{"compound": "NaInSn2", "space_group": "P212121", "system": "temperature: 300", "method": "Boltzmann equation in PET-MAD, on a structure that the potential relaxed and DFT didn't", "relative coherence contribution to the lattice thermal conductivity at 300 K (BTE, machine-learned potential) [%]": 18.45, "4-phonon scattering normalised by total scattering for heat-transporting modes at 300 K (phonon Boltzmann equation, MLFF) [%]": 15.5, "κ-weighted median phonon MFP (MLIP, BTE, 300 K) [nm]": 15.9, "κ_lat (a axis, 300 K, MLIP-BTE) [W/(m·K)]": 0.89, "MLIP-based phonon thermal conductivity in the b direction at 300 K from Boltzmann transport theory [W/(m·K)]": 0.64, "c-axis lattice thermal conductivity at 300 K from the Boltzmann transport equation with a machine-learned potential [W/(m·K)]": 0.70}
{"compound": "Ca2GaGeN", "space_group": "P21/m, No. 11", "system": "temperature: 300", "method": "Boltzmann equation in PET-MAD, on a structure that the potential relaxed and DFT didn't", "relative coherence contribution to the lattice thermal conductivity at 300 K (BTE, machine-learned potential) [%]": 5.04, "4-phonon scattering normalised by total scattering for heat-transporting modes at 300 K (phonon Boltzmann equation, MLFF) [%]": 6.1, "κ-weighted median phonon MFP (MLIP, BTE, 300 K) [nm]": 34.7, "κ_lat (a axis, 300 K, MLIP-BTE) [W/(m·K)]": 3.23, "MLIP-based phonon thermal conductivity in the b direction at 300 K from Boltzmann transport theory [W/(m·K)]": 4.05, "c-axis lattice thermal conductivity at 300 K from the Boltzmann transport equation with a machine-learned potential [W/(m·K)]": 1.90}
{"compound": "In2GeSe", "space_group": "I-42d", "system": "temperature: 300", "method": "Boltzmann equation in PET-MAD, on a structure that the potential relaxed and DFT didn't", "relative coherence contribution to the lattice thermal conductivity at 300 K (BTE, machine-learned potential) [%]": 3.00, "4-phonon scattering normalised by total scattering for heat-transporting modes at 300 K (phonon Boltzmann equation, MLFF) [%]": 25.0, "κ-weighted median phonon MFP (MLIP, BTE, 300 K) [nm]": 81.2, "κ_lat (a axis, 300 K, MLIP-BTE) [W/(m·K)]": 4.27, "MLIP-based phonon thermal conductivity in the b direction at 300 K from Boltzmann transport theory [W/(m·K)]": 4.27, "c-axis lattice thermal conductivity at 300 K from the Boltzmann transport equation with a machine-learned potential [W/(m·K)]": 4.16}